| formula | space group | system | functional | migration barrier for interstitial Li, by a learned potential [eV] | migration barrier for interstitial Li in all three directions, by a learned potential [eV] |
|---|---|---|---|---|---|
| CrAsO4 | I41md | ion: Li, by: interstitial | the learned potential PET-OMat (on structures that it relaxed and DFT didn't) | 0.03 | 2.01 |